potassium silver neptunium bromide (KAgNpBr6) (space group P-31c, no. 163)
functional: r²SCAN+rVV10
effective density of states in the valence band at 300 K: 4.4e+20 cm⁻³
energy offset ΔE to the next same-spin valence band: 0.00 eV
separation of the valence-band edges of the two spin channels: 0.14 eV

yttrium actinium chromium oxide (YAcCr2O8) (space group F222, no. 22)
functional: r²SCAN+U
effective density of states in the valence band at 300 K: 9.3e+20 cm⁻³
energy offset ΔE to the next same-spin valence band: 0.04 eV
separation of the valence-band edges of the two spin channels: 2.07 eV

barium lanthanum nickel oxide (BaLa3Ni2O8) (space group Amm2, no. 38)
functional: r²SCAN+U
effective density of states in the valence band at 300 K: 6.7e+19 cm⁻³
energy offset ΔE to the next same-spin valence band: 0.09 eV
separation of the valence-band edges of the two spin channels: 0.64 eV

manganese scandium oxide (MnScO3) (space group P63cm, no. 185)
functional: r²SCAN+U
effective density of states in the valence band at 300 K: 2.5e+20 cm⁻³
energy offset ΔE to the next same-spin valence band: 0.00 eV
separation of the valence-band edges of the two spin channels: 0.52 eV